Calculations on C2 Pd3 in #166 with DFT (r2SCAN) yield a formation energy of 0.27 eV/atom.
Calculations on ZrReO4 in I41md with DFT (r2SCAN) yield a formation energy of -2.54 eV/atom.
With DFT-PBEsol, we obtain for Al9 Pt3 Sm1 in #155 a bulk modulus of 124 GPa.
With DFT (r2SCAN), we obtain for a (11-21) slab of Au1 In1 O5 Zn3 in #156 (remark: may be polar) a surface energy of 1.27 J/m2.
With r²SCAN+U, we obtain for Al1 O3 V1 in #2 a formation energy of -2.93 eV/atom.
With DFT (r2SCAN), we obtain for Na2 Nb6 O36 Sr2 Te3 W3 in #164 a formation energy of -2.30 eV/atom.
With r²SCAN+rVV10, we obtain for the (401) surface of VSCl in C2/m a surface energy of 0.25 J/m2.
With DFT (r2SCAN), we obtain for Al2 Fe1 Si1 in #194 (non-spin-polarized) a density of 4.36 g/cm³, a cohesive energy of 4.37 eV/atom and a states at Fermi level of 0.314 per eV per atom.